Simulation summary

| Formula | Case | Method | Remark | C_Q (e²qQ/h) of ¹⁷O [MHz] | Quadrupolar asymmetry |
|---|---|---|---|---|---|
| melt-quenched amorphous InGaZnO4 (quench rate 3 K/ps) | O atom (bonded to 2 In and 2 Zn at 2.09 to 2.13 Å), undefected host, quenched structure no. 8 | DFT-r2SCAN | such values missed their lab check; a learned potential made the glass | 3.73 | 0.14 |